Calculated properties

Task: estimate the r2SCAN+rVV10 result for Li2ZrCl6 (R-3).
Answer: electron mass (in the ab plane) 3.6 m_e and electron mass (along c) 25 m_e